{"compound": "As dangling bond backed by one each of As, Ga and In, with a SH group added, near the interface of Al2O3 on As-terminated In0.5Ga0.5As(001)", "system": "0.9 Å into the In0.5Ga0.5As from interface 1, the upper As-terminated (001) face of In0.5Ga0.5As against Al2O3", "method": "TASK", "remark": "one site in one model; a metastable level in HSE06; a lower structure may be missing; the passivant also bonds to other atoms; the passivant doesn't stay bonded at the defect; the defect moves or rebonds away from this site; the same calculation in HSE06 missed its lab check", "thermodynamic charge transition level ε(0/-1) referenced to the In0.5Ga0.5As valence band maximum [eV]": 0.62}